DFT results

Within PET-OMat-S (machine-learned potential), MnFe4 [I4/mmm] is found to have a formation energy of 0.03 eV/atom. Within DFT (r2SCAN), monoclinic SnHfSi2O7 [C2, #5] is found to have a formation energy of -2.87 eV/atom. Within DFT (LDA), rhombohedral Nb7Rh6 [R-3m, #166] (remark: doubtful: it includes the strain energy of another functional's geometry) is found to have a formation energy of -0.37 eV/atom. NbNi2Te2Se [P21/m] was studied in DFT (LDA) (remark: doubtful: it includes the strain energy of another functional's geometry), where its formation energy equals -0.44 eV/atom. Within DFT (LDA), orthorhombic Zr3CoSi2 [Pnma, #62] (remark: doubtful: it includes the strain energy of another functional's geometry) is found to have a formation energy of -0.80 eV/atom. Within BEEF-vdW, orthorhombic FeSi2 [Cmce, #64] (remark: doubtful: it includes the strain energy of another functional's geometry) is found to have a formation energy of -0.38 eV/atom. In the lab, it shows a formation enthalpy of -81.17 kJ/mol. Within hybrid DFT (HSE06), rhombohedral LaScO3 [R-3, #148] is found to have a formation energy of -3.56 eV/atom. Hf5RuZn4 [P4/mmm] was studied in DFT-PBEsol, where its formation energy equals -0.32 eV/atom. monoclinic In3P2As [Pm, #6] was studied in r2SCAN+D3(BJ)-ATM+SOC (remark: doubtful: it includes the strain energy of another functional's geometry), where its formation energy equals -0.36 eV/atom. tetragonal Y4BiTe3 [I4/mmm, #139] was studied in SOGGA (remark: doubtful: it includes the strain energy of another functional's geometry), where its formation energy equals -1.26 eV/atom. triclinic Cu3AgBi2O8 [P-1, #2] was studied in DFT-PBEsol, where its formation energy equals -0.78 eV/atom. orthorhombic TiSnS2Se2 [Imm2, #44] was studied in optB88-vdW (remark: doubtful: it includes the strain energy of another functional's geometry), where its formation energy equals -0.82 eV/atom.